First-principles data

Formula & Symmetry & Theory & Electronic density of states near the Fermi level (within about 0.4 eV) [states/eV per atom] & Voigt–Reuss–Hill shear modulus [GPa] & VRH Young's modulus [GPa] & Elastic stiffness coefficient c11 [GPa] & Elastic stiffness coefficient c12 [GPa] & Elastic stiffness coefficient c13 [GPa] \\
\hline
SnC2Si13 & P-42m & PBEsol & 0.158 & 60.70 & 152.3 & 166.5 & 73.14 & 72.26 \\